Calculated properties

* monoclinic VBi₂CuO₆ (space group #12): PET-OMat-S (machine-learned potential) lowest q = 0 optical phonon frequency ν_opt (minus sign if imaginary) -68.78 cm-1
* monoclinic CdZnCo₄Zr₂Hf₂ (space group #5): BEEF-vdW density of states N(E) averaged over approximately EF ± 0.4 eV 0.906 states/eV per atom, ΔE_mix vs. Imm2 HfZrCo₂Zn and Imm2 HfZrCo₂Cd 1.307 meV per atom
* orthorhombic Mo₂WTaN₄ (space group #25): GGA-PBEsol Debye temperature (elastic) 615.3 K
* tetragonal HfO₂, -3.6% (001) biaxial strain: r²SCAN out-of-plane strain ε⊥ for the (001) orientation 1.944 %
* monoclinic PtSi₃C₃Sn (space group #6): PET-OMAD-S (machine-learned potential) bulk modulus B0 157 GPa
* Hf2S (space group P63/mmc): MACE-MPA-0 (machine-learned potential) lowest q = 0 optical phonon frequency ν_opt (minus sign if imaginary) 60.01 cm-1
* Au4AgSn3 (space group Pmm2), +2% uniaxial strain along [001], other dimensions held: r²SCAN mean distance to the closest neighbouring atom 2.821 Å, distance from silver to the closest atom in its first coordination shell 2.849 Å, distance from Ag to its farthest first-shell neighbor 2.856 Å
* Hf6Al3CN2 (space group C2/m): r2SCAN+SOC heat of formation -1.01 eV atom⁻¹